With r2SCAN meta-GGA, we obtain for FeMn2H6 in #225 a net magnetic moment μ of 0.00 Bohr magnetons per atom.

Calculations on the (311) surface plane of Rh2Y in #227 with r2SCAN meta-GGA yield a work function φ of 3.77 eV.

Calculations on ordered Zr0.75Ti0.25O2 in #121 with GGA-PBEsol yield a net magnetic moment μ of 0.00 Bohr magnetons per atom.

With r2SCAN meta-GGA, we obtain for TiZr3N5 in #8 a formation energy of -1.79 eV per atom.

Calculations on MgUHf22O24N16 in Pm with r2SCANh yield a formation energy of -2.94 eV per atom.

Calculations on BiPdLi in #194 with r2SCAN+rVV10 yield a calculated VBM–CBM gap of 0.00 eV.

Calculations on RbTe3 in #63 with r2SCAN+rVV10 yield a formation energy of -0.45 eV per atom.

With r2SCAN+rVV10, we obtain for BeHgSi2As4 in I-4 a bulk modulus B of 78 GPa.

With r2SCAN+U, we obtain for MoTeO6 in P21/c a modulus of elasticity in shear of 95 GPa and an elastic modulus of 203 GPa.

Calculations on the (100) surface plane of MgCaS2 in #227 with r2SCAN+rVV10 yield an ionization energy of 5.38 eV.

Calculations on GaOF in #62 with r2SCAN+rVV10 yield a net magnetic moment μ of 0.00 Bohr magnetons per atom.

Calculations on ordered Sr0.5Ca0.5UO4 in #11 with HSE06 hybrid DFT yield a calculated VBM–CBM gap of 3.65 eV.

Measurements on SrTa2O6 (orthorhombic, Pnma) find a band gap of 4.4 eV. Calculations on SrTa2O6 in Pbcn with HSE06 hybrid DFT yield a calculated smallest direct band-gap energy Eg,dir of 6.06 eV, a density ρ of 7.45 g/cm^3 and an energy relative to the most stable decomposition products of 39 meV atom⁻¹.

Calculations on the (102) surface plane of TaSr5SbN4 in #129 with r2SCAN+rVV10 yield a surface energy of 0.31 J/m².

Calculations on Ti2Ir2Au2Al in I4/mmm with r2SCAN meta-GGA yield a formation energy of -0.70 eV per atom.

Calculations on FeSi22O44(PO4) in P1 with r2SCAN meta-GGA yield a formation energy of -2.92 eV per atom.

Calculations on Mo6NdAs2Te6 in #148 with r2SCAN meta-GGA yield an average volume per atom of 24.0 Å³/atom.

Calculations on CaBa2H6 in #225 with r2SCAN meta-GGA yield an average volume per atom of 17.0 Å³/atom.

With r2SCAN+rVV10, we obtain for BeZnGe2N4 in #82 a net magnetic moment μ of 0.00 Bohr magnetons per atom.

Calculations on Na11Nb4O16 in C2/m with r2SCAN meta-GGA yield a bulk modulus B of 68 GPa.

With r2SCAN meta-GGA, we obtain for spinel Al2HgS4 a formation energy of -0.97 eV per atom.

With r2SCAN meta-GGA, we obtain for orthorhombic SrF2 a net magnetic moment μ of 0.00 Bohr magnetons per atom.

Calculations on the (110) surface plane of Pt9As8 in #225 with r2SCAN+rVV10 yield a work function φ of 4.85 eV.

Calculations on MgHg2S3 in Imm2 with r2SCAN+rVV10 yield a formation energy of -0.67 eV per atom.

With HSE06 hybrid DFT, we obtain for KBa23Co7O40N in #5 (remark: the magnetic order is undecided) a net magnetic moment μ of 0.07 Bohr magnetons per atom.

With r2SCAN meta-GGA, we obtain for AlYGeTe in #164 a minimum over directions of the r2SCAN phonon-limited resistivity ρ at 300 K of 107.25 μΩ cm, a ratio of the largest to the smallest principal resistivity calculated with r2SCAN of 2.53, an electrical resistivity due to phonon scattering at 77 K, calculated with Ziman's formula and the r2SCAN functional of 21.36 μΩ cm, a temperature coefficient of resistivity (TCR) due to electron-phonon scattering at 300 K, calculated with r2SCAN of 0.368 % per K, a r2SCAN Drude scattering time τ at 300 K of 15.4 fs and a r2SCAN plasma frequency of 1.54 eV.

With r2SCANh, we obtain for CaAgN in I4/mmm an average volume per atom of 18.4 Å³/atom.

Calculations on Au3Mg in #139 with r2SCAN with the RPA's correction yield a RPA-corrected average energy of a set of vacancies of 0.87 eV.

Calculations on the (0001) surface plane of Ta2TiCsS6 in #189 with r2SCAN meta-GGA yield a surface energy of 0.24 J/m².

With r2SCAN meta-GGA, we obtain for LaCa3H9 in #164 a density ρ of 2.72 g/cm^3 and an E_coh of 3.04 eV per atom.

Calculations on In2Se5 in #19 with HSE06 hybrid DFT yield a calculated smallest direct band-gap energy Eg,dir of 1.91 eV.

Calculations on the (001) surface plane of Rh2TmGe2 in #139 (another cut) with r2SCAN meta-GGA yield a surface energy of 1.31 J/m².